Compound  Space group  Case  Theory  Remark  Result
trigonal BaCd2P2  P-3m1  constrained to the BaCd2As2 lattice  DFT (PBE)  -  incompressibility 34 GPa
hexagonal HgZn2Te3  P63mc  -  MACE-MPA-0 (machine-learned potential)  -  incompressibility 42 GPa
rhombohedral HgSbO2  R-3m  -  SevenNet-0 (machine-learned potential)  doubtful: it relaxed to a cell whose proportions differ from the given one's by over 8%; without LO-TO splitting  maximum zone-center phonon frequency (no LO-TO splitting) 385 cm⁻¹
zinc-blende aluminium phosphide  F-43m  -  PBE+D3  -  average volume per atom 20 A^3/atom
hexagonal MoRu  P-6m2  -  DFT (PBEsol)  -  formation enthalpy 0.1 eV/atom
tetragonal CoCuAl2  P4/mmm  -  DFT (PBEsol)  -  formation enthalpy -0.4 eV/atom
tetragonal Sr2SnZrS2O4  I4/m  -  DFT-LDA  -  electron effective mass 0.38 m0
cubic LaIn3  Pm-3m  -  LDA+U  doubtful  Fermi velocity averaged over the Fermi surface 5.803 10⁵ m/s